Computed values

SiO$_{2}$(101) (α-cristobalite, 4.9 single silanols/nm²), band of the Si-O stretch of O bonded to Mg and Si (one mode per cell) at the reacting site after the step Mg-O-H* + Hf(NMe2)4 → Mg-O-Hf(NMe2)3* + HNMe2 (earlier: MgCp2 binds at O-H and loses Cp as CpH, then H2O replaces the grafted group's Cp with OH, releasing CpH), 1.6 nm² surface cell by PBEsol (remark: the product may have lower forms) → mean length of the stretching bonds 1.579 Å
H-terminated Ge(111) (one H per surface Ge atom), etch step (*Ge)GeH3 → *GeH + GeH2(g) (GeH2 leaving; once the site has reacted with 2 H2), cell area 1.25 nm² by HSE06-D3(BJ)//r2SCAN+rVV10 (remark: its k-points omit Γ, so the gap may be too wide; may include the relief of strain in an etched pit) → calculated gap of the thin slab with its surface states (after the step, with any gaseous product gone) 1.90 eV, highest occupied level of the slab (after the step, with any gaseous product gone, relative to vacuum) -4.89 eV, lowest unoccupied level of the slab (after the step, with any gaseous product gone, relative to vacuum) -3.00 eV
hexagonal MoTe$_{2}$, Pt interstitial by HSE06 (remark: a lower state may be missing; a further charge may be stable; this method missed its lab check) → only stable charge 0.00 e
cubic GaAs, As monovacancy adjacent to Si replacing As, ground-state configuration in each charge state by HSE06 (remark: the pair may not be bound) → transition level above the valence band top at a hydrostatic volume change of -1.5% (0/-2) 1.008 eV, transition level above the valence band top at a hydrostatic volume change of +1.5% (0/-2) 1.123 eV, transition level above the valence band top at -2% biaxial strain in the (001) plane in the most favourable orientation (0/-2) 0.744 eV, transition level above the valence band top at -1% strain under uniaxial stress along [110] in the most favourable orientation (0/-2) 0.975 eV, transition level above the valence band top at +1% strain under uniaxial stress along [110] in the most favourable orientation (0/-2) 1.045 eV
O-deficient site (V_O) with 2 H added, close to the monoclinic HfO$_{2}$(001)/a-SiO$_{2}$ interface, 5.9 Å from interface 1 in m-HfO$_{2}$ by HSE06 (remark: one site in one model; its depth differs with its charge) → net spin moment (charge state +2) 0.00 μB
amorphous ternary oxide containing indium and zinc in a mole ratio of 1 to 1, O atom (bonded to 2 In and 1 Zn; 2.58 Å from the defect) at interstitial H (charge -1; as a hydroxyl; nearest metals Zn at 2.6 Å, Zn at 2.6 Å, In at 2.7 Å, In at 2.7 Å and Zn at 3.0 Å) by HSE06 on r2SCAN geometries (remark: such values missed their lab check; a learned potential made the glass; it may ionize in a larger cell; metals trap two of the electrons, and in HSE06 such forms are almost never as stable as charge +1; includes a lasting rearrangement of the glass) → quadrupole coupling C_Q of ¹⁷O -3.71 MHz
the aqueous cleavage of the Si-O bond of Si(OH)3-OC(O)CH3 (a cluster model of deposited SiO2) by H3PO4, 3 further explicit waters, etchant at 1 mol/L, associative path by ωB97M-V/SMD//B3LYP-D4 (remark: this method missed its lab check) → Gibbs energy of the reactant complex relative to the separated reactants (25 °C) 11.3 kJ/mol, Gibbs energy of the first transition state relative to the separated reactants (Si-O forms, 25 °C) 36.6 kJ/mol, Gibbs energy of the intermediate relative to the separated reactants (adduct, 25 °C) 28.3 kJ/mol, Gibbs energy of the product complex relative to the separated reactants (25 °C) -11.5 kJ/mol
an adlayer of CH3CH(CH2)CH3 on Al/Cu-terminated θ-CuAl2(101), 1.41 nm² cell by optB88-vdW//rev-vdW-DF2 (remark: not checked against measurements; the surface itself rearranges; at best metastable in rev-vdW-DF2; may be far too high, as forms that rebuild the surface were set aside) → mean formation energy per adsorbate (6.4 per nm², against CH4(g) and H2(g)) 2.92 eV
lone W adatom on the Mg-alloyed Ta(110) surface, with Mg in 25% of top-layer sites by r2SCAN+rVV10 (remark: this method missed its lab check on metal adatoms; the adatom is metastable, as it's lower once it enters or rearranges the surface; the added element's arrangement is assumed) → adsorption energy from the free atom (negative if bound) -6.255 eV
diffusion of the pair of substitutional As and a vacancy on Si sites along the (103)[010] symmetric tilt grain boundary in C11b MoSi2 by PBEsol (remark: not checked against measurements) → segregation energy from the same defect in bulk MoSi2 (negative if bound) -1.34 eV
aqueous [Sn(C6H4O2)2(H2O)2], distorted octahedral, singlet, ligand bound by 4 phenolic O; ligand, in any protonation state: catecholate by B3LYP-D4/C-PCM with no outer waters → highest harmonic wavenumber 3782 cm-1
solid Pd(C8H11O2)2 (C8H11O2 has SMILES CC(=O)C1=C([O-])CCCC1), crystal type: molecular, space group: Pbca, formula units per cell: 4 by r2SCAN-D4//rev-vdW-DF2 (remark: the same calculation in rev-vdW-DF2 missed its lab check on differences between like compounds; melting and decomposition are ignored; this method overstates metal-organics' vapor pressures, on average over tenfold) → log10 of the vapor pressure in Pa (25 °C) -8.9, log10 of the vapor pressure in Pa (225 °C) 1.8, log10 of the vapor pressure in Pa (275 °C) 3.2, log10 of the vapor pressure in Pa (325 °C) 4.4, sublimation temperature at a vapor pressure of 1 Torr 510 K